crystal; space group; system; method; E_rel (reference: P4/mmm ordering, 100% unlike pairs) [meV/atom]
HfIr4TiZn2; P4/mmm, #123; ordering with P4/mmm symmetry, 33% of pairs unlike; PET-OMat-S (machine-learned potential); 20.94